- Er2TeSe in R-3m: r2SCAN+rVV10 mean atomic volume 25.2 Å3/atom